{"formula": "V10AgAu", "sg": "C2/m", "xc": "DFT-PBEsol", "calculated E_gap [eV]": 0.00}
{"formula": "rhombohedral CsNa2YCl6", "sg": "#146", "xc": "AM05", "calculated E_gap [eV]": 5.21}
{"formula": "Ni6Zn2N", "sg": "Fm-3m", "xc": "DFT-HSE06", "calculated E_gap [eV]": 0.00}
{"formula": "orthorhombic TlIn4I2Br3", "sg": "#44", "xc": "GAM", "calculated E_gap [eV]": 1.61}